Computed values

crystal & symmetry & functional & field gradient Vzz (Cu) [×10²¹ V/m²] & field gradient's asymmetry (Cu) & quadrupole coupling size (Cu) [MHz] & highest NQR line (Cu) [MHz] \\
\hline
C18H4CuF10N2O4 & P-1 & r²SCAN+rVV10 & -11.0 & 0.20 & 58.6 & 29.5 \\